DFT results

harmonic transition-state theory on optB88-vdW//rev-vdW-DF2 predicts that the loss of one H atom from adsorbed HCOOH to the W(110) surface, leaving HCOO* and H* (remark: the same calculation in rev-vdW-DF2 missed its lab check on barriers) has a log10 of the forward rate constant in s⁻¹ (200 °C) of 6.5, a log10 of the forward rate constant in s⁻¹ (300 °C) of 7.7, a log10 of the forward rate constant in s⁻¹ (400 °C) of 8.5, a log10 of the backward rate constant in s⁻¹ (300 °C, per site at unit coverages) of -2.5 and a log10 of the reaction probability per collision from the gas (300 °C) of 0.0.
LDA on r²SCAN geometries predicts that slip by [010] on (001) in TiAl3 (I4/mmm) (between atomic planes 2.14 Å apart) (remark: not checked against measurements) has a unstable stacking fault energy (relaxed only along the normal) of 2033 mJ/m².